First-principles data

## YAl3N4 [Cm], Mn on Y's site, an ordered alloy
r²SCAN results
d_min(Mn–N), q = +2: 1.77 Å
magnitude of the Mn displacement from its lattice site for defect charge +2: 0.02 Å
d_min(Mn–N), q = +1: 1.85 Å
magnitude of the Mn displacement from its lattice site for defect charge +1: 0.02 Å
d_min(Mn–N), q = 0: 1.89 Å
magnitude of the Mn displacement from its lattice site for defect charge 0: 0.04 Å

## hexagonal BN, Mn interstitial
DD-RSH-CAM results
d_min(Mn–N), q = +2: 2.30 Å
d_min(Mn–B), q = +1: 2.30 Å
d_min(Mn–B), q = 0: 2.28 Å
d_min(Mn–N), q = -1: 2.02 Å

## wurtzite GaN, Mn at the Ga position
r²SCAN results
d_min(Mn–N), q = -1: 2.05 Å
magnitude of the Mn displacement from its lattice site for defect charge -1: 0.02 Å